RPBE//rev-vdW-DF2 gives the reaction Ru(acac)(CO)2* → Ru(acac)(CO)* + CO* on Ru(10-15) (acac: acetylacetonate) (remark: the barrier may be too low, as DFT didn't follow the whole path) an activation barrier from the adsorbed reactant of 0.68 eV.

RPBE//rev-vdW-DF2 predicts that the surface reaction Ta(HN(CH3)2)(NH2)(ads) → Ta(NH2)(ads) + HN(CH3)2(ads) on N-terminated ε-TaN(10-11) (remark: the barrier may be too low, as DFT didn't follow the whole path) has an activation barrier from the adsorbed reactant of 1.21 eV.

optB88-vdW//rev-vdW-DF2 predicts that TiI4* → TiI3* + I* on Si-terminated C54-TiSi2(111) (8.8 preadsorbed Si/nm²) (1.36 nm² cell) (remark: the same calculation in rev-vdW-DF2 missed its lab check on clean surfaces' barriers) has an activation barrier from the adsorbed reactant of 0.22 eV and an energy of the transition state relative to the gas-phase reactant of -0.82 eV.

r2SCAN+rVV10//rev-vdW-DF2 predicts that the reaction RhCp(CO)* → Rh(CO)* + (Cp)* on Rh(111) (remark: the same calculation in rev-vdW-DF2 missed its lab check; DFT didn't follow the whole path; the slab's lower magnetic state isn't used) has an activation barrier from the adsorbed reactant of 0.82 eV.

r2SCAN+rVV10//rev-vdW-DF2 predicts that the surface reaction CH3NH2(ads) → CH3NH(ads) + H(ads) on the Mo/N-terminated (001) plane of β-Mo2N (remark: the same calculation in rev-vdW-DF2 missed its lab check) has an activation barrier from the adsorbed reactant of 1.09 eV and an energy of the transition state relative to the gas-phase reactant of -0.48 eV.

rev-vdW-DF2 predicts that *MoOCl4 → *MoOCl3 + *Cl on Mo(110) predosed with chlorine to 5.3 atoms nm⁻² (1.12 nm² cell) (remark: this method missed its lab check on clean surfaces' barriers; the layer rearranges into a higher form than its reference, and a lower one may exist; it may split as it lands) has an activation barrier from the adsorbed reactant of 0.32 eV and a reverse activation barrier from the separately adsorbed products of 0.83 eV.

optB88-vdW//rev-vdW-DF2 gives (CH3)2NNH2* dissociation to CH3N(CH3)NH* + H* on the HfN(100) surface exposing both Hf and N (remark: the same calculation in rev-vdW-DF2 missed its lab check; the program warned about an electronic state; the barrier may be too low, as DFT didn't follow the whole path) an activation barrier from the adsorbed reactant of 0.65 eV and an energy of the transition state relative to the gas-phase reactant of -0.89 eV.

optB88-vdW//rev-vdW-DF2 predicts that the reaction cyclo[CCH2CH2CHCHCH2CH2CH]* → cyclo[CCH2CH2CCHCH2CH2CH]* + H* on Ir(211) (remark: the same calculation in rev-vdW-DF2 missed its lab check) has an activation barrier from the adsorbed reactant of 0.30 eV.

r2SCAN+rVV10//rev-vdW-DF2 gives SiHN(CH3)2* dissociation to N(CH3)2* + SiH* on NiSi2(111)-Si (remark: the same calculation in rev-vdW-DF2 missed its lab check) an activation barrier from the adsorbed reactant of 0.54 eV.

RPBE//rev-vdW-DF2 predicts that scission of surface-bound N2 to 2 surface-bound N atoms on the Al/Co termination of CoAl(110) has an activation barrier from the adsorbed reactant of 2.55 eV and an energy of the transition state relative to the gas-phase reactant of 2.05 eV.

r2SCAN+rVV10//rev-vdW-DF2 predicts that CH3CH(CH)NCHCNC(CH2)CH2* dissociation to CH3CH(C)NCHCNC(CH2)CH2* + H* at the (111) surface of nickel (remark: the same calculation in rev-vdW-DF2 missed its lab check; its magnetic state may differ from rev-vdW-DF2's) has an activation barrier from the adsorbed reactant of 0.78 eV.

r2SCAN+rVV10//rev-vdW-DF2 gives dissociation of adsorbed SiBr2I2 into SiBrI2* and Br* on Si-terminated t-WSi2(112) (tetragonal) (remark: the same calculation in rev-vdW-DF2 missed its lab check; an adsorbate has partly split; a pose with a barely broken bond is lower) an activation barrier from the adsorbed reactant of 0.22 eV.

r2SCAN+rVV10//rev-vdW-DF2 gives the surface reaction Co(acac)2(ads) → Co(acac)(ads) + acac(ads) on Co(0001) (acac: acetylacetonate) (remark: the same calculation in rev-vdW-DF2 missed its lab check; its magnetic state may differ from rev-vdW-DF2's; may be bound too weakly, as this method favours another spin; it probably has a faster way to split; only an estimate, as no saddle converged) an activation barrier from the adsorbed reactant of 0.97 eV and an energy of the transition state relative to the gas-phase reactant of -1.66 eV.

rev-vdW-DF2 gives scission of CHNH* into HCN* and H* on Si-terminated MnP-type RhSi(011) (cell axes ordered b < a < c) (remark: this method missed its lab check) an activation barrier from the adsorbed reactant of 1.43 eV.

optB88-vdW//rev-vdW-DF2 gives the reaction Ru(tmm)* → Ru(CH2C(CH)CH2)* + H* on Ru/Si-terminated CsCl-type RuSi(110) (tmm: trimethylenemethane) (remark: the same calculation in rev-vdW-DF2 missed its lab check) an activation barrier from the adsorbed reactant of 1.20 eV.

rev-vdW-DF2 gives the reaction Al(CH3)3I* → Al(CH3)2I* + CH3* on Cu(111) (remark: this method missed its lab check; an adsorbate has partly split) an activation barrier from the adsorbed reactant of 0.73 eV.

r2SCAN+rVV10//rev-vdW-DF2 gives *SiHF3 → *SiHF2 + *F on NbSi2(10-12) (Si-terminated) (remark: the same calculation in rev-vdW-DF2 missed its lab check) an activation barrier from the adsorbed reactant of 0.30 eV and an energy of the transition state relative to the gas-phase reactant of 0.04 eV.

optB88-vdW//rev-vdW-DF2 gives the reaction Al(C2H5)Br* → AlBr* + C2H5* on Al-terminated γ-TiAl(110) (remark: the same calculation in rev-vdW-DF2 missed its lab check) an activation barrier from the adsorbed reactant of 0.39 eV.

rev-vdW-DF2 gives CH3Cl* dissociation to CH3* + Cl* on the RhAl(110) surface exposing both Al and Rh (remark: this method missed its lab check) an activation barrier from the adsorbed reactant of 0.78 eV and an energy of the transition state relative to the gas-phase reactant of 0.30 eV.

optB88-vdW//rev-vdW-DF2 predicts that *C2H5 → *CH3CH + *H on RuAl(100) (Al-terminated) (remark: the same calculation in rev-vdW-DF2 missed its lab check) has an activation barrier from the adsorbed reactant of 1.96 eV.

optB88-vdW//rev-vdW-DF2 gives the surface reaction TiNCl(ads) → TiCl(ads) + N(ads) on TiN(100) with mixed N/Ti termination (remark: the same calculation in rev-vdW-DF2 missed its lab check) an activation barrier from the adsorbed reactant of 3.39 eV.

optB88-vdW//rev-vdW-DF2 gives the reaction cyclo[C(CH2CH3)(Si)CHCHCHCH]* → (EtCp)* + Si* on Si-terminated CoSi2(111) (remark: the same calculation in rev-vdW-DF2 missed its lab check) an activation barrier from the adsorbed reactant of 0.74 eV.

optB88-vdW//rev-vdW-DF2 gives the reaction Al(C2H5)2(hfac)* → Al(C2H5)2* + hfac* on Al-terminated θ-CuAl2(001) (hfac: hexafluoroacetylacetonate) (remark: the same calculation in rev-vdW-DF2 missed its lab check; the barrier may be too low, as DFT didn't follow the whole path; DFT didn't follow the whole path) an activation barrier from the adsorbed reactant of 1.25 eV and an energy of the transition state relative to the gas-phase reactant of -1.57 eV.

r2SCAN+rVV10//rev-vdW-DF2 predicts that SiCl3CH3(ads) → CH3(ads) + SiCl3(ads) on mixed-terminated (Ni/Si) NiSi(111) (remark: the same calculation in rev-vdW-DF2 missed its lab check; only an estimate, as no saddle converged) has an activation barrier from the adsorbed reactant of 1.13 eV and an energy of the transition state relative to the gas-phase reactant of 0.66 eV.